Task: estimate the PET-OMat-S (machine-learned potential) result for W5Ge3 (P63/mcm).
Answer: volume 15.6 Å³ per atom

Q: What does PET-MAD-S 1.6 (machine-learned potential) give for BeZn2 (Amm2)?
A: The volume is 12.1 Å³ per atom.

Task: estimate the GFN1-xTB (tight binding) result for ordered In0.5Ga0.5N (P3m1) (external pressure of 8 GPa).
Answer: volume 13.9 Å³ per atom

Q: What does DFT (PBEsol) give for ordered BaSi1.5Ge0.5 (Imm2) (uniaxially strained by +1.5% along [010])?
A: The volume is 25.6 Å³ per atom.

Task: estimate the DFT (PBEsol) result for HfTi2IrSi4 (Pm) ((001) plane strained biaxially by -3%).
Answer: volume 14.5 Å³ per atom

Q: What does PET-OMat-S+D3(BJ) (machine-learned potential) give for AlTaCl8 (P2)?
A: The volume is 28.1 Å³ per atom.

Task: estimate the r2SCAN meta-GGA result for In6Al2P7As (P3m1).
Answer: volume 24.7 Å³ per atom

Task: estimate the PET-MAD-S 1.6 (machine-learned potential) result for Sc4InN5 (R-3m) (+1.5% biaxial strain in the (0001) plane).
Answer: volume 11.8 Å³ per atom